{"formula": "triclinic C11H14N2OS", "sg": "P-1, no. 2", "xc": "r2SCAN+rVV10", "electrons per atom (filled shells, N 2p)": 3.6, "band centre from the valence band top (filled shells, N 2p) [eV]": -5.97, "electrons per atom (filled shells, S 3p)": 4.4, "band centre from the valence band top (filled shells, S 3p) [eV]": -1.15}
{"formula": "monoclinic PbHgMn2Cl8", "sg": "P2/m, no. 10", "xc": "hybrid DFT (HSE06)", "calculated least direct gap [eV]": 3.35, "calculated band gap with spin-orbit coupling [eV]": 3.08}
{"formula": "tetragonal CaNbRu", "sg": "P4/nmm, no. 129", "xc": "DFT (r2SCAN)", "mean interband ε2 from 800 to 2500 nm": 22}
{"formula": "cubic NiZn3", "sg": "Pm-3m, no. 221", "xc": "DFT (r2SCAN)", "mean Bader basin volume (Ni) [Å³]": 13.0, "mean Bader basin volume (Zn) [Å³]": 12.4}